DFT results

RPBE gives Mn diffusion along the Σ5(310)[001] STGB in fcc Ir (remark: the same calculation in r2SCAN missed its lab check; may depend on the cell's width) an energy barrier for Mn interstitial or interstitialcy migration along [001] of 1.07 eV.